First-principles data

crystal, symmetry, method, result
Hf₈Zr₃, R3̄m, r2SCAN, mean Bader charge (Hf) -0.09 e; mean Bader charge (Zr) 0.25 e
BaVO₂(AsO₄), P2₁/c, r2SCAN, mean Bader charge (Ba) 1.71 e; mean Bader charge (V) 2.31 e; mean Bader charge (As) 2.81 e; mean Bader charge (O) -1.14 e
Nd₃S₂Cl₅, P2₁/c, r2SCAN+rVV10, mean Bader charge (Nd) 2.08 e; mean Bader charge (S) -1.24 e; mean Bader charge (Cl) -0.75 e
NiAl₆Ge₂, P6̄2m, r2SCAN, mean Bader charge (Ni) -4.23 e; mean Bader charge (Al) 1.45 e; mean Bader charge (Ge) -2.24 e
Na3Pt10Si5, R32, r2SCAN, mean Bader charge (Na) 0.84 e; mean Bader charge (Pt) -0.96 e; mean Bader charge (Si) 1.41 e
Mg₂PtSi, P6₃/mmc, r2SCAN, mean Bader charge (Mg) 1.58 e; mean Bader charge (Pt) -3.12 e; mean Bader charge (Si) -0.03 e
CaLaTe₂, R3̄m, r2SCAN+rVV10, mean Bader charge (Ca) 1.43 e; mean Bader charge (La) 1.54 e; mean Bader charge (Te) -1.48 e
Sc₂Ir₂O₇, Fd3̄m, r2SCAN, mean Bader charge (Sc) 2.14 e; mean Bader charge (Ir) 1.82 e; mean Bader charge (O) -1.13 e